* TaC (Fm-3m, cubic), Sn substituting for Ta: optB86b-vdW on r2SCAN geometries (remark: not checked against measurements) solution energy of Sn relative to bulk Sn and bulk Ta 5.69 eV
* HfZrO4 (Pc), Ti on Hf's site next to Y on Hf's site, polar orthorhombic phase, Hf and Zr in alternate (001) planes, charge 0, spin 1/2, about C1 symmetry, nucleus: Hf with 7 O at 2.09 to 2.21 Å, 2.13 Å from the atom with the most spin: DD-PBE0 on HSE06 geometries (remark: a lower, rearranged state exists) local spin population from Voronoi analysis -0.007 electrons
* amorphous indium gallium oxide with an atomic In:Ga ratio of 1:2, In atom (with a share of the trapped electrons; neighbours O at 2.09, 2.22, 2.28 and 2.32 Å; nearest metal In at 2.69 Å; 5.01 Å from the defect) at interstitial H (charge -1; as a hydroxyl; nearest metals Ga at 2.4 Å, Ga at 2.6 Å, In at 2.7 Å, Ga at 2.9 Å and In at 2.9 Å): DFT (r2SCAN) (remark: such values missed their lab check, which had only other elements; a learned potential made the glass; metals trap two of the electrons, and in HSE06 such forms are almost never as stable as charge +1; includes a lasting rearrangement of the glass) C_Q(¹¹⁵In) -363 MHz, electric field gradient asymmetry parameter 0.44
* amorphous Si3N4 surface with 4.3 F/nm² and 4.3 NH/nm², etch step F2(g) → F (on a further H) + F (on a further N), with the surface's N-H parted, which frees HF (the first reaction of F2 near the Si-N back bond of (*N)3SiF), near the site: one N that starts bonded to Si at 1.74, Si at 1.77 and Si at 1.79 Å, 1.16 nm² cell: r2SCAN+rVV10 (remark: one patch of a glass that a learned potential made; one site of one small amorphous model; the surface is metastable, as it has a lower form) ΔE_ZPE of adsorption into the pre-reaction state 0.01 eV